First-principles data

With r2SCAN+rVV10, we obtain for a film of cubic V3Sn(100) on c-BN(100), coincidence cell 2 (remark: this method failed a lab check: work of separation) an ideal work of separation (W_sep) of 4.10 J m-2.

With r2SCAN+rVV10, we obtain for Fm-3m CaO(100) on Immm CsS(011) an ideal work of separation (W_sep) of 0.268 J m-2, a shortest nearest-neighbour distance across the interface of 3.08 Å and an interface dipole of 0.508 eV.